Computed values

Compound & Functional & E − E_start [eV] \\
\hline
Si: the Si(001) surface with 1 B and 2 Ga added, structure cbd3f9 & PBEsol & -0.23 \\
HfO2: monoclinic HfO2 with 1 F, 1 La and 1 O added, and 1 Hf removed, in charge state −2, structure 14f422 & PBEsol & 0.59 \\